Computed values

| Formula | Space group | System | Theory | Remark | Result | expt. |
|---|---|---|---|---|---|---|
| A15 Mo₃Si | #223 | point defect In_Si, 12.5% In | r²SCAN | - | density of states within about 0.4 eV of the Fermi level 0.470 states/eV per atom | - |
| Fe₅Al₄Si | #123 | point defect Si_Al⁰ (8-fold site), 40-atom cell | PBEsol | - | mean outward shift of the defect site's first shell of neighbours -0.069 Å; largest shift of a host atom 0.072 Å | - |
| LaNi3Si2 | P63/mmc | - | SevenNet-l3i5 (machine-learned potential) | - | lowest optical phonon at the zone centre (negative if imaginary) 45.97 cm⁻¹ | - |
| Sc2In3N5 | R3m | neutral In vacancy (site 1 of 3), 30-atom cell, from the pure elements | AM05 | doubtful: it includes the strain energy of another functional's geometry | formation energy 6.38 eV | - |
| WPdNi₂Ge₂ | #99 | point defect Bᵢ⁰, 24-atom cell | HSE06 | - | density of states within about 0.4 eV of the Fermi level 0.386 states/eV per atom | - |
| Cs2TaBr6 | Fm-3m | - | rMS-RPBEl | - | density of states within about 0.4 eV of the Fermi level 0.815 states/eV per atom | - |
| Y₂ScHf₃Ir₆ | #71 | - | PBEsol | - | bulk modulus 181 GPa | - |
| ZrRh₂Cu | #225 | point defect V_Cu⁰, 32-atom cell | WC | - | density of states within about 0.4 eV of the Fermi level 0.689 states/eV per atom | - |
| TaCl4 | C2/m | - | mBEEF | - | computed widest gap near the Fermi level 1.333 eV; computed gap between filled and empty levels 1.333 eV | - |
| c-Zr₃N₄ | - | - | HSE06 | - | computed widest gap near the Fermi level 1.557 eV; computed gap between filled and empty levels 1.557 eV | band gap 1.6 eV (cubic (c-Zr3N4)) |
| Y8FeSb3Te2Se2 | C2/m | - | r²SCAN | - | volume 27.7 Å³ per atom | - |
| Ti3Ir2Si3 | Cmcm | Ru substituting for Ir, 1 in 12 | HSE06 | doubtful: it includes the strain energy of another functional's geometry | substitution energy 0.50 eV | - |
| MoAl | #227 | (110) surface, 4.4 Å film | HSEsol | - | work function 4.63 eV | - |
| ScInTe₂ | - | (10-10) film, about 11 Å thick (on the ordered crystal's own axes), with Tl for the outermost In | PBEsol | - | mean distance to the nearest neighbour 2.873 Å; height between the outermost atoms 9.919 Å; distance from a replaced site to the nearest atom of the rest of the film 3.129 Å | - |
| FeNiB | #62 | point defect C_B, 1 in 8 | HSE06 | - | substitution energy 1.87 eV | - |
| CdHg2Zn2Te5 | P1 | Li substituting for Zn (site 2 of 2), 1 in 6 | BLYP | - | computed gap between filled and empty levels 0.000 eV | - |
| Hf₃Zr₃FeBi₂ | #157 | point defect Na_Zr, 1 in 9 | PBEsol | - | substitution energy 1.56 eV | - |
| TiSiGe | #43 | (010) surface, 10.8 Å film | PET-OMat-S (machine-learned potential) | - | surface energy 1.51 J/m² | - |
| Sr₂Rh₄ZnSn₃ | #115 | - | HSE06 | - | density of states within about 0.4 eV of the Fermi level 0.357 states/eV per atom | - |
| Sc₆WSi₇ | #2 | close pair | SevenNet-l3i5 (machine-learned potential) | - | interaction energy of the pair (negative for attraction) -0.251 eV | - |
| Y2Pt2Sn | P4/mbm | (100) surface, 11.4 Å film | LDA | - | computed band gap 0.00 eV | - |
| InGa₂B₂Sb₅ | #160 | (11-20) surface, 6.1 Å film | LDA | doubtful: it includes the strain energy of another functional's geometry | surface energy 0.45 J/m² | - |
| CaMgYZn | #99 | (110) surface, 12.6 Å film | HSE06 | doubtful: it includes the strain energy of another functional's geometry | surface energy 0.82 J/m² | - |
| YZrGe | P4/nmm | (100) surface, 12.4 Å film | HSE06 | doubtful: it includes the strain energy of another functional's geometry | surface energy 1.60 J/m² | - |
| InGa₃Se₃S | - | point defect Si_Ga (next to 1 In, 1 S and 2 Se) in a sheet, 1 in 12 | r²SCAN+rVV10 | doubtful: it includes the strain energy of another functional's geometry | substitution energy 2.00 eV | - |
| RbLi₂AcSb₂ | #12 | - | HSE06 | - | lattice constant a 8.353 Å; lattice constant b 4.826 Å; lattice constant c 9.539 Å; density 4.922 g/cm³; mean distance to the nearest neighbour 3.061 Å; mean distance from Sb to its 3 nearest neighbours 2.797 Å | - |
| LiLa₂FeO₆ | #148 | point defect Mo_Fe, 1 in 4 | HSE06 | not the ground state; doubtful | computed widest gap near the Fermi level 1.464 eV | - |
| CaIrP | #198 | (001) surface, 6.1 Å film | r²SCAN | - | density of states within about 0.2 eV of the Fermi level 0.547 states/eV per atom | - |
| Cd₄HgSeTe₄ | #8 | Cd-site vanadium (site 4 of 4), 1 in 12 | PBEsol | doubtful: the moment doesn't fit the electron count, so bands are partly filled on this k-mesh | net spin moment of the cell 2.778 μB; largest spin moment on one atom 2.377 μB | - |
| Ti₂NbP | #63 | - | N12 | - | density of states within about 0.4 eV of the Fermi level 0.742 states/eV per atom | - |
| ordered CuTe₀.₅Se₁.₅ | #9 | point defect S_Se (site 2 of 3), 1 in 18 | r²SCAN | - | lattice constant a 6.748 Å; lattice constant b 11.53 Å; lattice constant c 7.543 Å; mean distance from the doped site to its 4 nearest neighbours 2.351 Å; change in volume per atom -0.724 % | - |
| CuRhSiS4 | Imma | neutral Rh vacancy, 56-atom cell, from the pure elements | SevenNet-0 (machine-learned potential) | - | formation energy 2.08 eV | - |